[r²SCAN+D3(BJ)] CaMgAgAlS4 (I-4): mean electronic relative permittivity = 4.396, long-wavelength refractive index (mean over directions) = 2.097, birefringence (extraordinary less ordinary index) = -0.087
[PET-OMat-S (machine-learned potential)] Lu₂SeSn (R-3m) (remark: without LO-TO splitting): highest zone-center phonon = 164 cm⁻¹